Calculated properties

Task: estimate the DD-r²SCAN result for a Sr–Ba defect pair (SrHf–BaHf) in monoclinic HfO2 [P2_1/c, No. 14] (ground-state configuration in each charge state) (remark: not checked against measurements).
Answer: relaxation volume (charge -2, Fermi level at the valence band top) 31.1 Å³, relaxation volume (charge -2, Fermi level at the conduction band bottom) 28.6 Å³, slope of the formation energy with tensile biaxial strain in the (001) plane (charge -2, Fermi level at the valence band top) -597 meV/% and slope of the formation energy with tensile strain under uniaxial stress along [100] (charge -2, Fermi level at the valence band top) -322 meV/%

Task: estimate the r2SCAN meta-GGA result for C on Si's site next to C on Si's site in 4H-SiC [P63mc] (in its lowest form at each charge) (remark: not checked against measurements).
Answer: relaxation volume (charge +2, Fermi level at the valence band top) -14.7 Å³, relaxation volume (charge +2, Fermi level at the conduction band bottom) -14.0 Å³, slope of the formation energy with tensile biaxial strain in the (001) plane (charge +2, Fermi level at the valence band top) 281 meV/%, slope of the formation energy with tensile strain under uniaxial stress along [100] (charge +2, Fermi level at the valence band top, minimum over orientations) 57 meV/% and slope of the formation energy with tensile strain under uniaxial stress along [100] (charge +2, Fermi level at the valence band top, maximum over orientations) 181 meV/%

Q: What does HSE06 hybrid DFT give for a Fe–Au defect pair (Fe_i–Au_Si) in diamond cubic Si (ground-state configuration in each charge state) (remark: the spin is unsure)?
A: The relaxation volume (charge +1, Fermi level at the valence band top) is 8.6 Å³, the relaxation volume (charge +1, Fermi level at the conduction band bottom) is 5.8 Å³, the slope of the formation energy with tensile biaxial strain in the (001) plane (charge +1, Fermi level at the valence band top, minimum over orientations) is -89 meV/%, the slope of the formation energy with tensile biaxial strain in the (001) plane (charge +1, Fermi level at the valence band top, maximum over orientations) is -21 meV/%, the slope of the formation energy with tensile strain under uniaxial stress along [110] (charge +1, Fermi level at the valence band top, minimum over orientations) is -80 meV/% and the slope of the formation energy with tensile strain under uniaxial stress along [110] (charge +1, Fermi level at the valence band top, maximum over orientations) is 34 meV/%.

Task: estimate the r2SCAN meta-GGA result for Ni migration by the vacancy mechanism in NiSi2 [Fm-3m] (self-diffusion).
Answer: relaxation volume (in the lowest state) -5.9 Å³ and relaxation volume (at the transition state) 2.6 Å³

Task: estimate the r2SCAN meta-GGA result for interstitial He in CoAl [Pm-3m] (most stable site, He next to 2 Co) (remark: run without spin, though r2SCAN would give the crystal moments; rough, from a coarse k-mesh).
Answer: relaxation volume 8.6 Å³

Q: What does DD-r²SCAN give for Sc on In's site in zinc-blende InP [F-43m] (in its lowest form at each charge)?
A: The relaxation volume (charge 0) is 1.4 Å³, the slope of the formation energy with tensile biaxial strain in the (001) plane (charge 0) is -6 meV/% and the slope of the formation energy with tensile strain under uniaxial stress along [110] (charge 0) is -3 meV/%.

Task: estimate the r2SCAN meta-GGA result for Sc on Al's site in alpha-Al2O3 [R-3c] (in its lowest form at each charge) (remark: not checked against measurements).
Answer: relaxation volume (charge 0) 7.8 Å³, slope of the formation energy with tensile biaxial strain in the (001) plane (charge 0) -220 meV/% and slope of the formation energy with tensile strain under uniaxial stress along [100] (charge 0) -78 meV/%

Task: estimate the HSE06 hybrid DFT result for a C–As defect pair (CO–AsSi) in low quartz (SiO2) (ground-state configuration in each charge state) (remark: not checked against measurements).
Answer: relaxation volume (charge 0) 24.4 Å³